Calculated properties

Ca3Co2Si4O14 [C2/c, monoclinic]; r2SCAN+U; average Bader charge of Ca: 1.66 e; average Bader charge of Co: 1.69 e; average Bader charge of Si: 3.31 e; average Bader charge of O: -1.54 e
C12H14O10 [P-1, triclinic]; r2SCAN+rVV10; shortest H–O bond length: 0.98 Å; shortest C–H bond length: 1.08 Å; shortest C–O bond length: 1.22 Å; C–C nearest-neighbor distance: 1.39 Å
BaCu2SnSe4 [Ama2, orthorhombic]; r2SCAN; E_g (r2SCAN, no SOC): 0.80 eV [experiment: band gap = 1.72 eV (orthorhombic)]
Hf2Co3Ir [R-3m, rhombohedral]; r2SCAN; N_5d(E_F) of Hf in states/(eV·Hf atom): 0.50; N_3d(E_F) of Co in states/(eV·Co atom): 0.61; N_5d(E_F) of Ir in states/(eV·Ir atom): 0.26